{"compound": "amorphous SiO₂ surface with a Si-CH₃ density of 4.1 nm⁻²", "system": "reaction BuSH → SBu* + H* (by S-H scission, opening one of the surface's Si-O bonds; BuSH = butanethiol), cell footprint 1.45 nm²", "method": "optB88-vdW//r²SCAN+rVV10", "remark": "r2SCAN+rVV10 missed its lab check on barriers; may include the release of crowding strain; one patch of a glass that a learned potential made; the slab may have a lower form", "activation barrier (from the adsorbed state) [eV]": 1.29, "transition-state energy (relative to the separated reactants) [eV]": 0.49}
{"compound": "hydrogen-passivated silicon (110) surface", "system": "reaction SiCl4(g) + H* → SiCl3* + HCl(g) (exchange with a surface group; the two bonds swap partners) at a surface Si atom, cell cross-section 1.25 nm² parallel to the surface", "method": "ωB97M-V//r²SCAN+rVV10 with a CCSD(T) cluster correction", "remark": "not checked against measurements", "activation barrier (from the adsorbed state) [eV]": 3.08, "transition-state energy (relative to the separated reactants) [eV]": 2.74, "reverse barrier (from the adsorbed products) [eV]": 2.28, "overall barrier (largest rise from any state to a later one, desorption included) [eV]": 3.08}
{"compound": "(0001) surface of β-Si₃N₄ with 6.0 OH and 6.0 NH groups per square nanometre", "system": "reaction O-H* + HfCp2Me2 → O-Hf(C5H5)Me2* + CpH (HfCp2Me2 = bis(cyclopentadienyl)dimethylhafnium), cell footprint 1.50 nm²", "method": "r²SCAN+rVV10", "remark": "this method missed its lab check on barriers; the slab has a lower form", "activation barrier (from the adsorbed state) [eV]": 1.69, "transition-state energy (relative to the separated reactants) [eV]": 0.99}
{"compound": "aminated monoclinic HfO2(001), with 3.8 bridging NH2 and 3.8 bridging OH per nm²", "system": "reaction N-H* + MoO2Cl2 → N-MoO2Cl* + HCl (first ligand exchange), 1.06 nm² cell", "method": "rev-vdW-DF2//r²SCAN+rVV10", "remark": "r2SCAN+rVV10 missed its lab check on barriers; a higher saddle may lie on the way; a lower path may exist", "activation barrier (from the adsorbed state) [eV]": 1.45, "transition-state energy (relative to the separated reactants) [eV]": -0.06, "reverse barrier (from an intermediate) [eV]": 0.82, "overall barrier (largest rise from any state to a later one, desorption included) [eV]": 1.81}